Calculated properties

| Crystal | Symmetry | Case | Functional | Remark | Net moment [μB/atom] | lab value |
|---|---|---|---|---|---|---|
| FeMn3Al2 | P4/mmm | - | hybrid DFT (HSE06) | - | 2.41 | - |
| TiBr2Cl | No. 1 | - | DFT (r2SCAN) | - | 0.25 | - |
| Mn8CN | No. 225 | - | r²SCAN+SOC | - | 2.82 | - |
| intermetallic MoNi5 | No. 123 | - | DFT (r2SCAN) | - | 0.50 | - |
| intermetallic Ta3TiV2Cu2 | No. 25 | - | BEEF-vdW | - | 0.13 | - |
| infinite-layer CaFeO2 | No. 123 | keeping the CaCuO2 lattice | OFR2 | - | 0.77 | - |
| manganese vanadium oxide Mn2VO4 | No. 12 | - | PBEsol+SOC | not the ground state | 1.57 | - |
| intermetallic Ta10CoCu | No. 12 | - | hybrid DFT (HSE06) | - | 0.08 | - |
| intermetallic MoAu5 | No. 65 | - | hybrid DFT (HSE06) | not the ground state | 0.61 | - |
| intermetallic MnGa4 | No. 229 | ε_biax = +2% in the (111) plane, all other strains zero | DFT (r2SCAN) | - | 0.00 | - |
| cadmium manganese sulfide Cd2MnS3 | No. 186 | +1% equibiaxial strain in (11-20) | r²SCAN+rVV10 | not the ground state | 0.83 | - |
| intermetallic TiCo2In | No. 225 | - | PBEsol+SOC | - | 0.26 | - |
| lanthanum manganese silicide LaMn2Si2 | No. 139 | - | optB86b-vdW | - | 0.68 | saturation moment per atom 0.616 μB (ThCr2Si2 type, powder, 4.2 K, at 20 kOe, Faraday method) |
| intermetallic Fe2Pd3Cu | No. 123 | - | DFT-LDA | - | 1.15 | - |
| intermetallic MnVCo6Ga4 | No. 12 | - | DFT (r2SCAN) | doubtful | 0.59 | - |
| magnesium iron oxide MgFe2O3 | No. 71 | - | DFT-LDA | - | 1.33 | - |
| scandium iron oxide ScFeO3 | No. 38 | - | PBEsol+SOC | not the ground state | 0.84 | - |
| intermetallic Hf2Co4AgAu | No. 139 | - | rSCAN | - | 0.23 | - |
| manganese copper silicide Mn2CuSi | No. 123 | - | DFT (PBEsol) | - | 1.20 | - |
| intermetallic YbLu3Co8 | No. 115 | - | hybrid DFT (HSE06) | - | 0.89 | - |
| calcium cobalt oxide Ca2CoO3 | No. 71 | - | PBEsol+SOC | - | 0.23 | - |
| intermetallic CrCu3 | No. 225 | - | rSCAN | not the ground state | 0.96 | - |
| IrNiCu | P3m1 | on the lattice of CoNiCu | MVS | - | 0.42 | - |
| calcium cobalt oxide CaCo2O6 | No. 162 | keeping the CaIr2O6 lattice | DFT (PBEsol) | - | 0.44 | - |